- MgO (Fm-3m, no. 225), Au_{Mg} center, net spin 1 μB at charge 0 and 0 μB at charge -1: r2SCAN meta-GGA (remark: such barriers missed their lab check, and real ones can be far lower) classical capture barrier from the configuration-coordinate curves (electron capture at charge 0) 0.44 eV, Marcus capture barrier (electron capture at charge 0) 0.52 eV, Marcus capture barrier (hole capture at charge -1) 0.43 eV
- diamond cubic Si, Bi_{Si}-C_{Si} pair, net spin 0 μB at charge +1 and 1 μB at charge 0: r2SCAN meta-GGA (remark: from an extrapolated curve; such barriers missed their lab check, and real ones can be far lower) classical capture barrier from the configuration-coordinate curves (electron capture at charge +1) 0.10 eV, classical capture barrier from the configuration-coordinate curves (hole capture at charge 0) 0.03 eV
- zincblende GaAs (F-43m, no. 216), S_{As}-V_{As} pair, net spin 0 μB at charge 0 and 1 μB at charge -1: HSE06 hybrid DFT (remark: the same atoms are lower as another defect; it has rearranged away from the named sites; one vibration describes it poorly; such barriers missed their lab check, and real ones can be far lower) classical capture barrier from the configuration-coordinate curves (electron capture at charge 0) 0.10 eV, Marcus capture barrier (electron capture at charge 0) 0.01 eV, Marcus capture barrier (hole capture at charge -1) 0.02 eV
- Si2N2O (Cmc21, no. 36), Sb_{Si} center, net spin 1 μB at charge 0 and 0 μB at charge -1: DD-r²SCAN (remark: such barriers missed their lab check, and real ones can be far lower) classical capture barrier from the configuration-coordinate curves (electron capture at charge 0) 1.23 eV, Marcus capture barrier (electron capture at charge 0) 1.05 eV, Marcus capture barrier (hole capture at charge -1) 1.48 eV
- c-BN, N_{i} center, net spin 2 μB at charge +1 and 1 μB at charge 0: HISS (remark: such barriers missed their lab check, and real ones can be far lower) classical capture barrier from the configuration-coordinate curves (hole capture at charge 0) 0.96 eV, Marcus capture barrier (hole capture at charge 0) 0.81 eV
- ordered Hf0.5Zr0.5O2 (Pc, no. 7), Ag_{Hf} center, net spin 1 μB at charge 0 and 0 μB at charge -1: HSE06 hybrid DFT (remark: the host also self-traps holes; such barriers missed their lab check, and real ones can be far lower) classical capture barrier from the configuration-coordinate curves (hole capture at charge -1) 0.02 eV, Marcus capture barrier (hole capture at charge -1) 0.00 eV
- 4H-SiC (P63mc), P on C's site next to interstitial H, on the hexagonal site of C, net spin 0 μB at charge +2 and 1 μB at charge +1, in a metastable form at charge +2: r2SCAN meta-GGA (remark: one charge is never the lowest (negative U); the pair isn't bound at some charges; one vibration describes it poorly; from an extrapolated curve; such barriers missed their lab check, and real ones can be far lower) classical capture barrier from the configuration-coordinate curves (electron capture at charge +2) 0.01 eV, Marcus capture barrier (electron capture at charge +2) 0.00 eV, Marcus capture barrier (hole capture at charge +1) 0.03 eV
- m-ZrO2, vanadium replacing Zr, net spin 1 μB at charge 0 and 2 μB at charge -1: HISS (remark: the carrier changes its orbital on the way; the host also self-traps holes; from an extrapolated curve; such barriers missed their lab check, and real ones can be far lower) classical capture barrier from the configuration-coordinate curves (hole capture at charge -1) 0.77 eV
- diamond-cubic Ge (Fd-3m), Bi on Ge's site next to interstitial O, net spin 1 μB at charge 0 and 0 μB at charge -1: r2SCAN meta-GGA (remark: one charge is never the lowest (negative U); the pair isn't bound at some charges; the carrier changes its orbital on the way; from an extrapolated curve; such barriers missed their lab check, and real ones can be far lower) classical capture barrier from the configuration-coordinate curves (electron capture at charge 0) 0.01 eV, classical capture barrier from the configuration-coordinate curves (hole capture at charge -1) 0.00 eV
- wurtzite GaN (P63mc), Fe on Ga's site next to In on Ga's site, net spin 4 μB at charge +1 and 5 μB at charge 0: HISS (remark: the carrier changes its orbital on the way; from an extrapolated curve; such barriers missed their lab check, and real ones can be far lower) classical capture barrier from the configuration-coordinate curves (hole capture at charge 0) 0.10 eV, Marcus capture barrier (hole capture at charge 0) 0.10 eV
- wurtzite AlN (P63mc), Hf on Al's site next to a vacancy of N, net spin 1 μB at charge +3 and 0 μB at charge +2: HSE06 hybrid DFT (remark: the pair isn't bound at some charges; such barriers missed their lab check, and real ones can be far lower) classical capture barrier from the configuration-coordinate curves (hole capture at charge +2) 0.08 eV, Marcus capture barrier (hole capture at charge +2) 0.08 eV
- HfO2 (Pca21, no. 29), W_{Hf} center, net spin 2 μB at charge -2 and 1 μB at charge -3: r2SCAN meta-GGA (remark: one charge is never the lowest (negative U); such barriers missed their lab check, and real ones can be far lower) classical capture barrier from the configuration-coordinate curves (electron capture at charge -2) 0.07 eV, Marcus capture barrier (electron capture at charge -2) 0.05 eV, Marcus capture barrier (hole capture at charge -3) 2.17 eV
- ZnGaInO4 (P2/m, no. 10), Ga_{Zn}-W_{In} pair, with its cations ordered, on the In site with 6 O neighbours at a mean 2.19 Å, net spin 1 μB at charge +3 and 2 μB at charge +2: DD-r²SCAN (remark: the pair isn't bound at some charges; the carrier changes its orbital on the way; from an extrapolated curve; such barriers missed their lab check, and real ones can be far lower) classical capture barrier from the configuration-coordinate curves (electron capture at charge +3) 0.01 eV, classical capture barrier from the configuration-coordinate curves (hole capture at charge +2) 0.89 eV
- low quartz (SiO2), Zr_{Si}-Zr_{Si} pair, net spin 1 μB at charge +1 and 0 μB at charge 0: HISS (remark: it has rearranged away from the named sites; the pair isn't bound at some charges; one vibration describes it poorly; such barriers missed their lab check, and real ones can be far lower) classical capture barrier from the configuration-coordinate curves (hole capture at charge 0) 0.11 eV
- cubic Y2O3, Fe_{Y} center, on the Y site with 6 O neighbours at a mean 2.28 Å, net spin 4 μB at charge -1 and 3 μB at charge -2, in a metastable form at charge -1: r2SCAN meta-GGA (remark: a real capture probably passes through an excited state; the host also self-traps holes; from an extrapolated curve; such barriers missed their lab check, and real ones can be far lower) classical capture barrier from the configuration-coordinate curves (hole capture at charge -2) 2.32 eV, Marcus capture barrier (hole capture at charge -2) 1.99 eV
- ZrSiO4 (I41/amd, no. 141), V_{Si} center, net spin 1 μB at charge -1 and 0 μB at charge -2, in a metastable form at charge -1: HSE06 hybrid DFT (remark: one charge is never the lowest (negative U); from an extrapolated curve; such barriers missed their lab check, and real ones can be far lower) classical capture barrier from the configuration-coordinate curves (hole capture at charge -2) 0.38 eV